Simulation summary

[RPBE] aluminum nitride (space group P63mc, No. 186), ordered alloy with Ga substituting for 1 of 8 Al atoms, wurtzite, charge-neutral Al7GaN8 supercell, space group P3m1, (10-10)[-12-10] shear, other stress components relaxed (remark: not checked against measurements; earlier instabilities weren't tested): ideal shear strength (first peak of the true stress) = 18.3 GPa, engineering shear strain at the peak stress = 24.5 %, change in the ideal shear strength from the pure host's = 1.6 %
[r2SCAN] carbon (space group Fd-3m, No. 227), [11-2] shear on (111) at fixed hydrostatic p = 8 GPa, other σij relaxed, σ and ε taken with respect to the unsheared state at p (remark: not checked against measurements): ideal shear strength (first peak of the true stress) = 101.2 GPa, engineering shear strain at the peak stress = 33.2 %
[PBEsol] gallium(III) nitride (space group P63mc, No. 186), wurtzite-type, sheared along [0001] on (11-20) with the remaining stresses relaxed to zero (remark: the same calculation in r2SCAN missed its lab check; in r2SCAN an instability sets in before the peak): ideal shear strength (first peak of the true stress) = 26.1 GPa
[PBEsol] gallium(III) arsenide (space group F-43m, No. 216), pure shear stress on the (001) plane in the [100] direction (remark: the same calculation in r2SCAN missed its lab check): ideal shear strength (first peak of the true stress) = 10.1 GPa